Calculated properties

Q: What does hybrid DFT (HSE06) give for Pb7HgI16 (space group C2/m)?
A: The calculated band gap is 2.20 eV.

Task: estimate the DFT (r2SCAN) result for dirubidium peroxide (space group Immm).
Answer: formation energy -1.12 eV/atom
Experimentally, it has a formation enthalpy of -1.223 eV/atom (298 K).

Task: estimate the DFT (r2SCAN) result for Ca4Sb2BrCl (space group I-4m2).
Answer: density 3.51 g/cm³

Q: What does DFT (r2SCAN) give for Sn2CoGe (space group Cmce)?
A: The formation energy is 0.10 eV/atom.